| crystal | space group | theory | spectral extent of optical hyperbolicity [eV] | average interband contribution to Im(ε) in the 800–2500 nm range |
|---|---|---|---|---|
| Ca2PtCu3Sn4 | P-4m2 | r2SCAN | 0.00 | 34 |